First-principles data

Crystal  System  Method  Remark  Result
hydrogenated amorphous carbon (a-C:H) with 36% H (modelled as C96H54)  one H2O molecule, at one cell's bottleneck, in a ring of 26 C atoms, centred 1.39 Å from the nearest atom of the undisturbed glass, closest contact H to H 1.83 Å  r2SCAN on r2SCAN+rVV10 geometries  not checked against measurements; the glass is a bond-switching model; for the intact gas, which may also react with the glass  activation energy of permeability (peak of the lowest-barrier path across the glass, gas-phase reference) 1.75 eV; diffusion activation energy E$_D$ (maximum along the most favourable pathway through the glass, measured from the most stable site) 1.99 eV
BPSG with an atomic ratio B:P:Si = 3:2:14 (modeled as Si$_{28}$B$_6$P$_4$O$_{75}$)  one CO2 molecule, at one cell's bottleneck, in a ring of 5 Si, 1 B, 1 P and 7 O atoms, centred 2.19 Å from the nearest atom of the undisturbed glass, closest contact O to B 2.41 Å  r2SCAN+rVV10  not checked against measurements; the glass is a bond-switching model  activation energy of permeability (peak of the lowest-barrier path across the glass, gas-phase reference) 0.42 eV; diffusion activation energy E$_D$ (maximum along the most favourable pathway through the glass, measured from the most stable site) 0.93 eV; zero-point vibrational energy correction to the permeation barrier height 0.04 eV